Computed values

gas-phase dissociative ionization e⁻ + TiCpCl3 → TiCl3⁺ + Cp + 2 e⁻ by ωB97M-V//ωB97X-D3(BJ) (remark: not checked against measurements) => thermodynamic energy threshold E_thr at 0 K 12.13 eV
gas-phase dissociation ZrCl3(OEt)⁺ → ZrCl2(OEt)⁺ + Cl by ωB97M-V//ωB97X-D3(BJ) (remark: not checked against measurements) => ΔE_diss(0 K) 1.78 eV
near-surface diffusion of N away from the bulk in Al/Sc-terminated Al3Sc(111), 1.1 nitrogen atoms per square nanometer, reaching the best surface site from the best buried site no deeper than 2.15 Å by BEEF-vdW + harmonic transition-state theory on rescaled rev-vdW-DF2 geometries and vibrations (remark: not checked against measurements) => rate constant at 200 °C expressed as log₁₀(k/s⁻¹) 8.8, rate constant at 300 °C expressed as log₁₀(k/s⁻¹) 9.5, rate constant at 400 °C expressed as log₁₀(k/s⁻¹) 10.0
bare W(110), dichlorobis(cyclopentadienyl)hafnium adsorbed, 1.13 nm² cell by rev-vdW-DF2//r2SCAN+rVV10 (remark: this method missed its lab check on desorption; the adsorbed molecule has a nearly broken bond) => molecular adsorption energy, E(surface + molecule) − E(surface) − E(molecule) -1.89 eV
Ge-Si bond breaking by H2F3⁻(aq) in SiGe modeled as a Ge(SiH3)(OH)2-SiH3 cluster, direct reaction in 1 M etchant without forming an adduct, 3 extra explicit solvent waters by r2SCAN-D4/SMD//B3LYP-D4 (remark: this method missed its lab check) => G(reactant complex) − G(separated reactants) at 25 °C 7.6 kJ mol⁻¹, free energy of activation for the first step (Ge–F bond formation with Ge–Si bond scission and H transfer) measured from the separated reactants at 25 °C 126.6 kJ mol⁻¹, ΔG(INT) relative to isolated reactants (bond cleaved, new group on central atom, T = 25 °C) 119.1 kJ mol⁻¹, G(TS2, 2 H transfers) − G(separated reactants) at 25 °C 119.2 kJ mol⁻¹, ΔG of the product complex vs. separated reactants (25 °C) -24.2 kJ mol⁻¹
monoclinic HfO2 [P21/c], Si on Hf's site next to interstitial Li, charge -1, C1 symmetry by RPBE at r2SCAN's lattice => interatomic distance d_Si–O from the defect Si, averaged over 2 adjacent O atoms 1.718 angstrom, interatomic distance d_Li–O from the defect Li, averaged over 2 adjacent O atoms 1.940 angstrom
α-quartz silica [P3_221], vacancy-B pair (V_O–B_Si), charge 0, spin 1/2, about C1 symmetry, nucleus: Si with 3 O at 1.62 to 1.63 Å, with the most spin by DD-PBE0 on HSE06 geometries => integrated spin magnetization in the atom's Voronoi volume 0.713 electrons
amorphous InGaZnO4, O atom (neighbours Ga at 1.84 Å (which has 4 O), In at 2.11 Å (5 O), In at 2.14 Å (5 O)), defect-free, quenched sample 3, 1 eV broadening, energy scale calibrated to ZnO's measured peak by r2SCAN with a full core hole (remark: such values missed their lab check; a learned potential made the glass) => E_onset (O K-edge, σ = 0.25 Mb) 531.50 eV, normalized first moment of the O K-edge XAS spectrum over 528–548 eV 538.56 eV, O K-edge XAS peak position (1st of 3 peaks) 533.0 eV, energy position of oxygen K-edge XANES peak 2 of 3 537.4 eV, position of the 3rd of 3 oxygen K-edge X-ray absorption peaks 543.8 eV
hexagonal niobium disilicide [P6_222], unsupported Ø 0.84 nm nanowire with [2-1-10] axial orientation, made, 18 atoms/cell, cell formula Nb6Si12 by PBEsol + non-self-consistent spin-orbit coupling on rescaled r2SCAN geometries (remark: partly reconstructed from the ideal cut) => N(E_F) 0.387 states/(eV atom)
fluorosilicate glass (SiOF) with 7% F (modelled as Si36F8O68), one Kr atom, at one cell's lowest site, centred 3.3 Å from the nearest atom of the undisturbed glass, closest contact Kr to F 3.32 Å, at rest by r2SCAN+rVV10 (remark: the glass is a bond-switching model) => highest harmonic normal-mode frequency of the gas species with the glass network fixed 50 cm^-1, 2nd largest harmonic wavenumber of the guest species with the host immobilized 40 cm^-1, 3rd highest harmonic frequency of the guest (host atoms fixed) 30 cm^-1
Ni in place of one Al atom in the top plane of the Al-terminated Al3Ti(110) surface by BEEF-vdW on rescaled rev-vdW-DF2 geometries (remark: the same calculation in rev-vdW-DF2 missed its lab check on pure metals) => energy change on replacing one Al with Ni (solid Al and ferromagnetic solid Ni reservoirs) 0.46 eV, segregation energy ΔE_seg referenced to a like site 5.4 Å beneath the surface (negative values favour this site) 0.01 eV
H/Si(110) (H-capped everywhere but the reacting site), band of the Si-H stretch of SiH bonded to three Si (3 modes per cell) at the reacting site after the step SiH2Cl2(g) → SiHCl2* + H* (at two bonded surface atoms (bare Si and bare Si)), cell covering 1.3 square nanometres by GGA-PBEsol (remark: the product may have lower forms) => intensity-weighted harmonic frequency ΣI_iω_i/ΣI_i 2097 cm^-1
elementary step CH3C(CH2)N* + * → CH3CN* + CH2* on Si-terminated CoSi2(111) by rev-vdW-DF2 (remark: this method missed its lab check) => activation barrier relative to the adsorbed reactant 1.59 eV
freestanding (-111)-oriented monoclinic ZrO2 (P21/c) thin film with a thickness of 3 cation layers, relaxed in-plane lattice parameters, as-cut surface areas, clean surfaces by r2SCAN+rVV10 (remark: not checked against measurements) => ⟨q_Bader⟩ of cations in cation layer 1 (surface layer = 1, average of both faces) 2.64 e, ⟨q_Bader⟩ of cations in cation layer 2 (surface layer = 1, average of both faces) 2.68 e
hydroxylated β-Ga2O3(010), with 5.8 terminal OH and 5.8 bridging OH per nm², reaction O-H* + Zr(NMe2)4 → O-Zr(NMe2)3* + HNMe2 (first ligand exchange), 1.37 nm² cell by r2SCAN+rVV10 (remark: other bonds change too) => d(H–N) at the TS (bond formed) 1.59 angstrom, d(Zr–O) at the TS (bond formed) 2.27 angstrom, R(O-H) in the transition-state geometry, bond broken 1.05 angstrom, R(Zr-N) in the transition-state geometry, bond broken 2.25 angstrom, lower limit of the transition-state imaginary frequency 154 cm^-1
gaseous Re(OH)4, name: tetrahydroxorhenium by binary-encounter-Bethe (BEB) theory on Hartree-Fock orbitals with an ωB97M-V threshold (remark: not checked against measurements; its ionization threshold is unsure; Hartree-Fock's electronic state may differ from DFT's) => maximum total electron-impact ionization cross section 11.4 Å², incident electron energy at maximum ionization cross section 93 eV
a-In-Zn-O (cation ratio In:Zn = 1:3), O atom (bonded to 4 Zn; 2.41 Å from the defect) at interstitial H (charge -1; as H on metal; nearest metals Zn at 1.7 Å, In at 1.9 Å, Zn at 2.6 Å, Zn at 2.8 Å and Zn at 3.2 Å) by r²SCAN (remark: such values missed their lab check; a learned potential made the glass; usually not the lowest form at this charge) => nuclear quadrupole coupling constant C_Q of ¹⁷O -1.23 MHz, η (EFG) 0.66
GaAl7N8 [Cm], W on Al's site, an ordered alloy, on the 4b site with 4 N neighbours at a mean 1.89 Å by HSE => nearest-neighbour W–N distance, charge state 0 2.00 angstrom, W dopant offset from the lattice site at q = 0 0.21 angstrom, nearest-neighbour W–N distance, charge state -1 2.05 angstrom, W dopant offset from the lattice site at q = -1 0.51 angstrom, nearest-neighbour W–N distance, charge state -2 2.11 angstrom, W dopant offset from the lattice site at q = -2 0.26 angstrom
initially bare Ge(100), with buckled dimers (p(2×2)), after adsorbing 1.6 H per nm², removal of one surface atom as GeH2(g), 1.28 nm² cell by HSE06//r2SCAN+rVV10 (remark: not checked against measurements; an upper bound) => energy cost of removal at the easiest site found, with any ligands abstracted from the surface 4.78 eV
NbF5 + CH3 → NbF4 + CH3F TS (abstraction, gas phase), reaction path with spin multiplicity 2 by ωB97X-D3(BJ) => Nb-F distance (breaking bond) 1.98 angstrom, Nb-F Mayer bond order (breaking bond) 0.59, forming C–F bond length 1.90 angstrom, Mayer bond order of the forming C-F bond 0.26
gaseous NbF4(NCO), name: tetrafluoro(isocyanato)niobium by ωB97M-V//ωB97X-D3(BJ) (remark: not checked against measurements) => vertical ionization energy 12.26 eV, adiabatic IP 10.73 eV, vertical EA 1.67 eV, EA_ad 2.45 eV, anion vertical detachment energy 3.12 eV
dication [Ni(C2H3N3)(H2O)5]²⁺ in water, octahedral, triplet, ligand bound by 1 ring N, protonated at ring N; ligand, in any protonation state: 1,2,3-triazole by ωB97M-V/SMD//B3LYP-D4 with no outer waters (remark: a structure keeps a stray imaginary mode) => intrinsic atomic orbital (IAO) charge of the Ni atom 1.39 e, intrinsic atomic orbital charge on the 1,2,3-triazole ligand 0.16 e, mean q_IAO per H₂O ligand 0.09 e, net atomic charge of the most positive H from IAO population analysis 0.435 e, spin population ρ_s(Ni) 1.77
hexagonal zinc oxide [P6_3mc], slip by 1/3[-12-10] on the (10-10) plane, interplanar spacing at the slip plane 1.86 Å, 2% biaxial compressive strain in the slip plane by LDA on r2SCAN geometries (remark: not checked against measurements) => γ_us (normal relaxation only) 984 mJ/m²
Si DB backed by three C atoms near the 4H-SiC(0001)/Al2O3 interface, 0.8 Å into the 4H-SiC from interface 1, the Si face, (0001), of 4H-SiC against Al2O3, total charge 0, reaction: Si• + H2 → Si-H + H by r²SCAN (remark: one path at one site in one model; the same calculation in HSE06 missed its lab check) => energy change from the isolated neutral dangling bond and gaseous H2 to the initial state 0.17 eV, relative energy of the transition state (zero: separated neutral dangling bond and H2 gas molecule) 0.70 eV, E_FS relative to neutral DB + H2(g) 0.61 eV, ΔE(∞), reactants and products each at infinite separation 0.74 eV